Simulation summary

(2×2)-O/Ru(0001) (0.25 ML, hcp hollow), adsorbed product of the step Ti(NMe2)4 → Ti(NMe2)3* + NMe2*, coverage 0.99 per nm²; r2SCAN on r2SCAN+rVV10 geometries (remark: the product may have lower forms); work function (WF) of the surface with the adsorbed species: 3.54 eV
Mo(110), with half a layer of O in threefold hollows (2×1), intact adsorbed HF, coverage 0.89 per nm²; r2SCAN on r2SCAN+rVV10 geometries (remark: at best metastable, as a reacted form is lower); work function (WF) of the surface with the adsorbed species: 5.07 eV
clean (010)-oriented NiSi surface (Pnma convention, b shorter than a and c), intact adsorbed MoF6, coverage 0.89 per nm²; r2SCAN on r2SCAN+rVV10 geometries (remark: the thin slab distorts; the surface is metastable, as it has a lower form; partly dissociated, with a bond stretched by over 18%; at best metastable, as a reacted form is lower); work function (WF) of the surface with the adsorbed species: 5.79 eV
clean Ir(111) surface, intact adsorbed CoCp(CO)2, coverage 0.98 per nm²; r2SCAN on r2SCAN+rVV10 geometries (remark: partly dissociated, with a bond stretched by over 18%; at best metastable, as a reacted form is lower); work function (WF) of the surface with the adsorbed species: 4.61 eV
clean Rh(111) surface, intact adsorbed NH2, coverage 1.01 per nm²; r2SCAN on r2SCAN+rVV10 geometries; work function (WF) of the surface with the adsorbed species: 4.69 eV
CoSi2(111) without adsorbates, its outer trilayer consisting of one Co plane between two Si planes, reacted Si2Cl6 (split into Cl5Si2 (on Co) and Cl (on Co and Si)), coverage 0.91 per nm²; r2SCAN on r2SCAN+rVV10 geometries (remark: other products may be lower); work function (WF) of the surface with the adsorbed species: 5.77 eV
TiN(111), with a full layer of O in the places of the next N, and H on one O in three, reacted butanal (turned into C4H9O2 (with OH from the slab, on Ti)), coverage 1.08 per nm²; r2SCAN on r2SCAN+rVV10 geometries (remark: an idealized termination; other products may be lower); work function (WF) of the surface with the adsorbed species: 3.83 eV
clean Cu(111) surface, reacted SnI4 (split into I2Sn (on Cu) and 2 × I (on Cu)), coverage 1.14 per nm²; r2SCAN on r2SCAN+rVV10 geometries (remark: other products may be lower); work function (WF) of the surface with the adsorbed species: 4.47 eV
clean RuAl(110) surface, intact adsorbed SiMe4, coverage 1.00 per nm²; r2SCAN on r2SCAN+rVV10 geometries; work function (WF) of the surface with the adsorbed species: 4.05 eV
bare C54-TiSi2(001), reacted Ta(NtBu)(NEt2)3 (split into C12H29N3Ta (on Si and Ti) and C4H10N (on Si and Ti)), coverage 0.64 per nm²; r2SCAN on r2SCAN+rVV10 geometries (remark: the thin slab distorts; the surface is metastable, as it has a lower form; other products may be lower); work function (WF) of the surface with the adsorbed species: 3.17 eV